Calculated properties

| formula | symmetry | functional | result |
|---|---|---|---|
| Ba3YInS6 | R-3c | r2SCAN + spin-orbit coupling | hole-band spin splitting 0.00 meV; valence-band spin-splitting strength αv 0.00 eV Å; conduction-electron spin splitting 0.00 meV; k-linear conduction-band spin-splitting coefficient 0.00 eV Å |
| YAuGeTe3 | P2_1/m | r2SCAN + spin-orbit coupling | hole-band spin splitting 0.00 meV; valence-band spin-splitting strength αv 0.00 eV Å; conduction-electron spin splitting 0.00 meV; k-linear conduction-band spin-splitting coefficient 0.00 eV Å |
| CsKNa2Te2 | P4mm | r2SCAN + spin-orbit coupling | hole-band spin splitting 0.00 meV; conduction-electron spin splitting 0.00 meV |
| C28H24N2O2S | C2 | r2SCAN + spin-orbit coupling | hole-band spin splitting 0.00 meV; conduction-electron spin splitting 0.00 meV |